First-principles data

formula & symmetry & case & functional & work function [eV] \\
\hline
NiGe4As2 & Pnma & (120) surface, no spin & r2SCAN & 4.7 \\
orthorhombic Nd$_{3}$WCr$_{2}$B$_{12}$(110) & Cmmm, No. 65 & - & r2SCAN & 3.8 \\
hexagonal BaPt$_{3}$Zn$_{2}$(30-31) & P6/mmm, No. 191 & - & r²SCAN+rVV10 & 3.7 \\
Mo3Tc4RuAl2 & P4/mmm & (110) surface & PBEsol & 4.8 \\